Computed values

hexagonal YNi2Zn3 (space group P6/mmm) by r2SCAN meta-GGA => bulk modulus 119 GPa
rhombohedral Ca6Cr2N6H (space group R-3) by r2SCAN meta-GGA => bulk modulus 94 GPa